InGaZnO₄ with an amorphous structure, O atom (bonded to 1 In, 1 Ga and 1 Zn; 2.61 Å from the defect) at an O vacancy holding two H (charge +2; as one H on metal and a hydroxyl; the missing O was bonded to 2 In, 1 Ga and 1 Zn; nearest metals In at 2.0 Å, Zn at 2.1 Å, Ga at 2.3 Å, In at 2.8 Å and Zn at 3.2 Å) / HSE06 on r2SCAN geometries (remark: such values missed their lab check; a learned potential made the glass) / electric quadrupole coupling constant C_Q of the O-17 nucleus 4.56 MHz
alpha-quartz O₂Si, sodium interstitial (Naᵢ), net spin 1 μB at charge 0 and 0 μB at charge -1, in a metastable form at charge 0 / DD-r2SCAN (remark: one charge is never the lowest (negative U); such values missed their lab check) / emission FWHM at 0 K for electron capture in charge state 0 0.54 eV / emission linewidth at 0 K for hole capture by the -1 charge state 0.68 eV